First-principles data

| Crystal | Space group | System | Functional | Remark | Result |
|---|---|---|---|---|---|
| monoclinic HfO₂ | P2₁/c | Ag in an interstitial position (Agᵢ), in the q = +3 charge state | DFT-r2SCAN | such values missed their lab check, which had only other elements; the frozen core may make Hf's shifts 10 to 20% too large | initial-state Hf 4f BE shift vs. the perfect crystal (avg. of 2 atoms, 2.6 Å from defect center) 0.80 eV; initial-state Hf 4f BE shift vs. the perfect crystal (avg. of 2 atoms, 3.0 Å from defect center) 0.88 eV; initial-state Hf 4f BE shift vs. the perfect crystal (avg. of 2 atoms, 3.3 Å from defect center) 0.64 eV |
| HfZrO4 | Pc | Si on Hf's site next to interstitial H, polar orthorhombic phase, Hf and Zr in alternate (001) planes, charge +1 | DFT-r2SCAN | such values missed their lab check, which had only other elements | initial-state chemical shift of the hafnium 4f binding energy for one atom 3.3 Å from the centre of the defect, referenced to the perfect lattice 0.27 eV; initial-state ΔEB(Zr 3d), defective minus perfect crystal, for a single atom 3.4 Å from the defect centre (lower signed value of 2 site types there) -0.18 eV; initial-state Zr 3d core-level binding energy shift relative to the pristine crystal for an atom 3.4 Å from the defect center (higher value of 2 inequivalent site types at that distance) 0.24 eV; initial-state chemical shift of the zirconium 3d binding energy for one atom 4.1 Å from the centre of the defect, referenced to the perfect lattice 0.08 eV; initial-state chemical shift of the zirconium 3d binding energy for one atom 5.8 Å from the centre of the defect, referenced to the perfect lattice 0.29 eV |